crystal; symmetry; case; method; remark; result
rhombohedral TaNSe; R-3m, #166; at the lattice parameters of TaNS; HSE06+D3(BJ); -; theoretical minimum direct band gap 0.642 eV
hexagonal ZrCuSn; P63mc, #186; -; optPBE-vdW; -; electronic density of states near the Fermi level (within about 0.2 eV) 0.392 states/eV per atom
BaLaNO; R3m; +1% biaxial strain in the (10-10) plane; GGA-PBEsol; -; lowest optical-branch frequency at the BZ center (negative for an imaginary mode) 51.43 cm⁻¹
tetragonal BaCdBiF; P4/nmm, #129; -; WC; -; formation energy per atom -1.74 eV per atom
rhombohedral BaCu3Si; R3m, #160; -; HSE; -; electronic density of states near the Fermi level (within about 0.2 eV) 0.249 states/eV per atom
hexagonal Hf4CuGeN2; P-6m2, #187; -; r²SCAN; -; atomic volume 15.0 Å³ per atom
monoclinic In4BNP4; Cm, #8; -; GGA-PBEsol; -; electronic density of states near the Fermi level (within about 0.4 eV) 0.060 states/eV per atom
tetragonal Al2Pt; I4/mcm, #140; -; WC; -; electronic density of states near the Fermi level (within about 0.4 eV) 0.394 states/eV per atom
tetragonal LaAuZnGa2; I-4m2, #119; -; MACE-MPA-0 (machine-learned potential); -; "elastic stiffness constant C11 131.4 GPa; elastic stiffness constant C12 35.55 GPa; elastic stiffness constant C13 67.34 GPa; elastic stiffness constant C33 105.8 GPa; elastic stiffness constant C44 -44.10 GPa"
tetragonal Sc3Ru2Al; P4/mmm, #123; -; r²SCAN; -; product of resistivity and electron mean free path along the c direction 19.72 10⁻¹⁶ Ω m²
hexagonal Ni6InSb; P-6m2, #187; -; OFR2; doubtful: it includes the strain energy of another functional's geometry; formation energy per atom -0.12 eV per atom
rhombohedral NaLaIn2Cl6; R3, #146; -; EV93; doubtful; hole effective mass (harmonic mean over directions) 4.662 m_e
monoclinic ZrTe2S6; C2/m, #12; -; HSE06+D3(BJ); doubtful; hole effective mass (harmonic mean over directions) 0.342 m_e
hexagonal ordered Mg0.75Cd0.25O; P-6m2, #187; -; AM05; -; Debye temperature derived from elastic moduli 467.4 K
CsRbLi4BiSb; Pmm2; -; HSE; -; theoretical bandgap 0.99 eV
rhombohedral BeHgZn3S5; R3m, #160; -; HSE; -; formation energy per atom -0.80 eV per atom
orthorhombic Nb5Ag; Cmmm, #65; at the lattice parameters of Nb5Cu; r²SCAN; -; "average nearest-neighbor distance ⟨dNN⟩ 2.772 Å; average of the 14 shortest interatomic distances from the Ag site 2.998 Å"
tetragonal Li3Zn; I4/mmm, #139; at the lattice parameters of Pd3Zn; r²SCAN; -; "average nearest-neighbor distance ⟨dNN⟩ 2.729 Å; average of the 12 shortest interatomic distances from the Li site 2.740 Å"
trigonal InGaNAs; P3m1, #156; -; WC; doubtful: it includes the strain energy of another functional's geometry; formation energy per atom 0.01 eV per atom
Ca2Zn2SeS3; C2; -; r2SCAN+D3(BJ); -; hole effective mass (harmonic mean over directions) 0.745 m_e
orthorhombic ordered SrSe0.25Te0.5S0.25; Cmmm, #65; -; HISS+SOC; -; "longitudinal sound speed in the polycrystalline material 4.133 km s⁻¹; polycrystalline shear wave velocity 2.441 km s⁻¹; Debye temperature derived from elastic moduli 249.9 K"
tetragonal Sc2Te; I4/mmm, #139; +1.5% (001) biaxial strain; r²SCAN; -; perpendicular strain ε⊥ along the (001) normal -1.158 %
wurtzite beryllium sulphide; -; -; PET-OMat-S (machine-learned potential); -; "lowest optical-branch frequency at the BZ center (negative for an imaginary mode) 164.3 cm⁻¹; mean phonon thermal conductivity κph at a temperature of 300 K 121.1 W/m-K; κL (⊥ c, 300 K) 123.7 W/m-K; κL,c(300 K) 116.0 W/m-K; mean phonon thermal conductivity κph at 300 K, excluding phonon-isotope scattering 129.4 W/m-K"
AgCu2Al3; P-3m1; -; GGA-PBEsol; -; lowest optical-branch frequency at the BZ center (negative for an imaginary mode) 73.06 cm⁻¹